| compound | symmetry | case | lab value | theory | remark | result |
|---|---|---|---|---|---|---|
| Sn₂KI₅ | Fmmm | Ag replacing Sn, 1 out of 8 | - | r2SCAN meta-GGA | - | lattice constant a 12.49 Å; lattice constant b 13.08 Å; lattice constant c 15.86 Å; mean distance from the doped site to its 8 nearest neighbours 3.418 Å; change in volume per atom 0.733 % |
| Al₃Ru₄W | I4/mmm | - | - | GGA-PBEsol | - | density of states within about 0.2 eV of the Fermi level 0.342 states/eV per atom; shear modulus (Hill average) 130.7 GPa; Young's modulus (Hill average) 334.1 GPa; elastic constant C11 431.8 GPa; elastic constant C12 161.0 GPa; elastic constant C13 163.3 GPa |
| Mo₃Ta | P4/mmm | neutral Ta-on-Mo antisite defect (next to 8 Mo), 32-atom simulation cell | - | r2SCAN+D3(BJ)-ATM+SOC | - | density of states within about 0.4 eV of the Fermi level 0.495 states/eV per atom |
| Cu₃PtCo | Cm | - | - | r2SCAN meta-GGA | - | longitudinal speed of sound in a polycrystal 4.870 km/s; transverse speed of sound in a polycrystal 2.431 km/s; elastic Debye temperature 350.4 K |
| Ta2WMo2 | Fmm2 | - | - | MS0 | doubtful: it includes the strain energy of another functional's geometry | energy of formation -0.1 eV/atom |
| cubic aluminum monophosphide | - | - | static permittivity = 9.8 (300 K) | GGA-PBEsol | - | static permittivity 11 |
| (101̄0)-oriented Ni₃PtCo₃ surface | P6₃/m | 11.5 Å thick film | - | GGA-PBEsol | - | surface energy 2.7 J/m2 |
| ordered CaGa₁.₅Al₀.₅ | Cm | - | - | GGA-PBEsol | without LO-TO splitting | top optical phonon 291 cm-1 |
| (101̄0)-oriented AlIn₂As₃ surface | P6₃mc | 7.3 Å thick film | - | HISS | - | calculated band gap 1.9 eV |
| TaMoIr2Co4 | Amm2 | Cr substituting for Mo, 1 in 4 | - | GGA-PBEsol | - | density of states within about 0.4 eV of the Fermi level 0.848 states/eV per atom; spin polarisation near the Fermi level -1.36 %; net spin moment of the cell 2.449 μB; largest spin moment on one atom 0.323 μB |
| Pb3TiO5 | P21 | Ag substituting for Pb (site 2 of 3), 8.33% Ag | - | HSE06 hybrid DFT | - | lattice constant a 5.629 Å; lattice constant b 10.63 Å; lattice constant c 5.734 Å; mean distance from the doped site to its 4 nearest neighbours 2.164 Å; change in volume per atom 0.731 % |
| PtSn₂S₆ | C2/m | isolated sheet, thickness of 2 layers | - | rVV10 | - | cleavage energy 0.4 J/m2 |
| Ga₃InRh₄Zr₄ | Imm2 | - | - | LAK | doubtful: it includes the strain energy of another functional's geometry | energy of mixing from ZrRhGa and ZrRhIn in the P-6m2 structure 4.938 meV/atom |
| (112̄0)-oriented TaYN₂ surface | P6₃/mmc | 7.9 Å thick film | - | GGA-PBEsol | - | surface energy 2.6 J/m2 |
| VMoB2 | Pmc21 | - | - | optB88-vdW | - | density of states within about 0.4 eV of the Fermi level 0.480 states/eV per atom |
| diindium pentatelluride (In₂Te₅) | P1 | Mn replacing In (site 2 of 2), 1 out of 8 | - | SOGGA | - | calculated gap between filled and empty levels 0.218 eV |